Calculated properties

At the r2SCAN+rVV10 level, a surface Si atom (bonded to 3 Si, and to C of the adsorbate; 0.6 Å below the adsorbate-free surface's top heavy atom; one of 2 alike) beside intact adsorbed CH2 on dimerized Si(100) (2×1) with a monolayer of H, one on each dimer atom (θ = 0.85 nm⁻²) (remark: at best metastable, as a reacted form is lower; a bond of the surface opens) shows a minimum Si–Si bond length of 2.37 angstrom, a longest Si–Si bond of 2.43 angstrom and a surface–adsorbate Si–C bond length of 1.93 angstrom.